First-principles data

GLLB-SC run on SnPbGe₂S₄ (space group Pm, #6) finished: computed energy band gap = 1.9 eV
HSE06@PBE run on Mo₂SSe₃ (space group P2/m, #10) finished: computed energy band gap = 1.2 eV
SCAN run on In2Ga2AlAs5 (space group Cm) finished: computed energy band gap = 0.8 eV
HSE06 run on intermetallic WSn₂ (0001) surface (space group P6₂22, #180), t_film = 7.5 Å finished: computed energy band gap = 0.0 eV